Simulation summary

- YZrCu (space group P4/nmm): MACE-MPA-0 (machine-learned potential) lowest optical phonon at the zone centre (negative if imaginary) 65.79 cm⁻¹